DFT results

compound, system, theory, remark, shortest bond length Ta-N [Å], longest bond length Ta-N [Å], bond length Ta-O [Å], bond length Ta-O (to the surface) [Å], height above the adsorbate-free surface's top heavy atom [Å]
amorphous Ta2O5 with a surface OH density of 4.7 nm⁻², "Ta atom (in C8H20N2OTa; bonded to 2 N and O, and to O of the surface) of the adsorbed product of the step O-Ta(NtBu)(NEt2)2* + H2O → O-Ta(NtBu)(NEt2)(OH)* + HNEt2 (earlier: Ta(NtBu)(NEt2)3 binds at O-H and loses NEt2 as HNEt2), coverage 0.79 per nm²", r2SCAN+rVV10, "one small patch, and a learned potential made the glass; the surface is metastable, as it has a lower form; the product may have lower forms", 1.78, 1.95, 1.91, 1.96, 0.9